First-principles data

Formula; Symmetry; System; Method; Computed minimum direct energy gap [eV]
CsScTe2; R-3m; -; evGW0@r²SCAN; 2.900
BTe; R-3m; -; HSE06+D3(BJ); 3.314
MgCN2; R-3m; -1% uniaxial strain along [0001]; QSGW; 7.397
hexagonal TeAsCl; No. 186; ε_[1-100] = -1.2%, uniaxial; DFT-LDA; 1.262